Sr2Nb2O7 in C2/m was studied in r2SCAN, where its mean distance from the Nb site to its 4 nearest neighbours equals 1.872 Å.